Calculated properties

| compound | space group | system | theory | remark | result |
|---|---|---|---|---|---|
| CuAgGa2Br8 | C2 | at 1.5 GPa | GGA-PBEsol | - | average volume per atom 27.2 Å³/atom |
| TaNiP | P63/mmc | - | r²SCAN | - | calculated bandgap energy 0.00 eV |
| intermetallic HfZr4Ag | P4/mmm, No. 123 | - | PET-MAD-S 1.6 (machine-learned potential) | - | B0 82 GPa |
| mercury lead selenide (HgPbSe2) | Cm, No. 8 | at 4 GPa | HSE | - | calculated bandgap energy 1.18 eV |
| ZrCu2Ga | Fm-3m | -2.25% uniaxial strain along [111] | HSE | without LO-TO splitting | top zone-centre optical mode 224 1/cm |
| Cl5Cs2ISn2 | Amm2, No. 38 | - | GGA-PBEsol | - | enthalpy of formation -1.44 eV per atom |
| barium calcium strontium fluoride (Ba2CaSr3F6) | C2/m, No. 12 | - | HSE | - | calculated bandgap energy 0.00 eV |
| Ag2Mo3O16Se3 | C2, No. 5 | - | SevenNet-l3i5 (machine-learned potential) | - | lowest q = 0 optical phonon frequency ν_opt (minus sign if imaginary) -34.59 1/cm |
| Ge5P6Sn | Cm, No. 8 | at 3 GPa | LDA+SOC | - | DOS near EF (about ±0.4 eV) 0.108 states/eV per atom |
| As3Co4Ni4P | I4mm, No. 107 | - | r²SCAN | - | largest normal-mode wavenumber at the simulation cell's Brillouin-zone center 446.1 1/cm; alloy formation enthalpy from the P4/nmm parent compounds CoNiP and CoNiAs 6.469 meV atom⁻¹ |
| Cl6InSeTl | I-4, No. 82 | -2.4% strain along [001], no Poisson relaxation | DD-RSH-CAM | - | calculated min. direct gap 3.665 eV |
| manganese iron silicide (MnFeSi4) | P4/mmm, No. 123 | - | GGA-PBEsol | - | DOS near EF (about ±0.4 eV) 0.541 states/eV per atom; spin polarization near the Fermi level -8.48 %; largest on-site spin moment 0.247 Bohr magnetons |
| intermetallic TiPdNiIn | F-43m, No. 216 | - | HSE | without LO-TO splitting | top zone-centre optical mode 204 1/cm |
| tin germanide (SnGe) | P-6m2, No. 187 | -1% [0001] uniaxial strain | GGA-PBEsol | - | DOS near EF (about ±0.2 eV) 0.049 states/eV per atom; total energy per atom referenced to zero strain 1.120 meV atom⁻¹; axial stress under uniaxial loading (tensile positive) -1.146 GPa |
| intermetallic CaLa2Hg3 | P4/mmm, No. 123 | - | HSE | - | B0 45 GPa |
| AsIn3NP | P3m1, No. 156 | at 2 GPa | GGA-PBEsol | - | DOS near EF (about ±0.2 eV) 0.119 states/eV per atom |
| Mg2Pd | I4/mmm | - | PET-OMat-S (machine-learned potential) | without LO-TO splitting | top zone-centre optical mode 300 1/cm |
| intermetallic Pt3AuAl8 | Pm-3m, No. 221 | - | DFT-LDA | - | lowest q = 0 optical phonon frequency ν_opt (minus sign if imaginary) 99.51 1/cm |
| In4P3Sb | Pmm2, No. 25 | - | GFN1-xTB (tight binding) | - | average volume per atom 28.2 Å³/atom |
| lanthanum yttrium copper oxide (La2YCuO6) | P2/m, No. 10 | - | r²SCAN | - | enthalpy of formation -2.97 eV per atom |
| Bi4Sb2S3 | P-3m1 | - | DFT-LDA | - | B0 50 GPa |
| B3N4Sc | Pm, No. 6 | - | r²SCAN | - | mass density 3.396 g/cm^3; mean distance to the closest neighbouring atom 1.556 Å; lattice parameter a 4.456 Å; unit cell dimension b 2.645 Å; c 5.536 Å; angle β between the conventional lattice vectors a and c 90.83 ° |
| intermetallic Hf3Au | Pm-3n, No. 223 | - | PET-OMat-S (machine-learned potential) | without LO-TO splitting | top zone-centre optical mode 198 1/cm |
| Al2Br4ClI | P1, No. 1 | - | rVV10 | doubtful: it relaxed to a cell whose proportions differ from the given one's by over 8% | direction-averaged hole mass mh (harmonic mean) 1.127 m_e; Hill shear modulus 9.83 GPa; Young's modulus E in the Hill approximation 25.27 GPa; Poisson's ratio (Hill) 0.285 |